(0001) surface of InN, hydrogen-terminated away from the reaction site, reaction H2(g) + CH3* → H* + CH4(g) (exchange with a surface group; the molecule's H atom bonds to the surface group's C atom, and the rest of the molecule stays on the surface) at a surface In atom, H-covered to 0.75 monolayer, next to an H-covered In, 1.30 nm² periodic surface cell by r2SCAN+rVV10 (remark: not checked against measurements) -> activation barrier (from the adsorbed state) 0.88 eV, transition-state energy (relative to the separated reactants) 0.70 eV, reverse barrier (from the adsorbed products) 1.33 eV, overall barrier (largest rise from any state to a later one, desorption included) 0.88 eV
low-cristobalite SiO2(101) with 4.9 single silanol groups per square nanometre, reaction O-H* + SiMe3(NHSiMe3) → O-SiMe3* + SiMe3(NH2) (first ligand exchange), slab model with a 1.63 nm² lateral cell by ωB97M-V//r2SCAN+rVV10 with a CCSD(T) cluster correction (remark: not checked against measurements) -> adsorption energy before reaction (negative if bound) -0.90 eV, reaction energy (from the separated reactants to the separated products) -0.74 eV, reaction energy (from the separated reactants to the adsorbed products, before desorption) -1.30 eV, desorption energy of the gaseous product 0.56 eV
ionization equilibrium ZrF3(OH)(H2O)4 ⇄ H⁺ + ZrF3(OH)2(H2O)⁻ + 2 H2O in aqueous medium by ωB97M-V/SMD//B3LYP-D4 with 12 explicit outer waters plus a DLPNO-CCSD(T) correction found without them (remark: the same calculation in ωB97M-V/SMD missed its lab check; the method's mean absolute error on like measurements is 1.9 log units) -> pKa at 25 °C 4.5
bare C54 TiSi2(001) surface, MoO2Cl2 adsorbed on a full inhibitor layer of acetylacetone (enol) (bound by Hacac → C5H7O2* + H*; 2.6 per nm²), surface cell area 1.57 nm², p = 10 Pa by transition-state theory on rev-vdW-DF2//r2SCAN+rVV10 (remark: not checked against measurements; the adsorbed precursor is ionized, so this holds only at about one per cell; the slab has a lower form; with estimated vibrations) -> log10 of the equilibrium fractional coverage by the intact molecule, ignoring reactions (400 °C) -6.8